[MS0] dichromium boride, (010) thin film, slab thickness of about 7 Å: vacuum work function = 3.9 eV
[HSEsol+SOC] HfZrMoZn [F-43m], (110) surface, 4.7 Å film: computed bandgap = 0.0 eV
[DFT-PBEsol] tetragonal Ir4TiLa2Ge3 [P-4m2, no. 115], neutral interstitial lanthanum (La_i), 30-atom supercell (remark: doubtful: the average over energy may be far from the value at the Fermi level itself, and can even change the other way): density of states within about 0.4 eV of the Fermi energy = 0.574 states/eV per atom
[DFT-r2SCAN] rhombohedral BiCu2TlCl6 [R-3, no. 148]: unit-cell edge length a = 6.909 angstrom, lattice parameter c = 21.45 angstrom